| crystal | symmetry | case | functional | remark | result |
|---|---|---|---|---|---|
| Co16Ga15Ni | Fm-3m, no. 225 | - | r2SCAN+rVV10 | - | DOS within ~0.4 eV of E_F 0.583 states/eV per atom |
| 1T-TaTe2 | P-3m1 | sheet, 1 layer | N12 | - | DOS within ~0.2 eV of E_F 0.711 states/eV per atom |
| CsClF6(11-20) surface | R-3, no. 148 | 15.8 Å film | r2SCAN-L | - | IP 7.91 eV |
| CaMn6As4 | P-6m2, no. 187 | - | DFT (r2SCAN) | not the ground state | unit-cell edge length a 7.358 angstrom; cell length c 3.819 angstrom |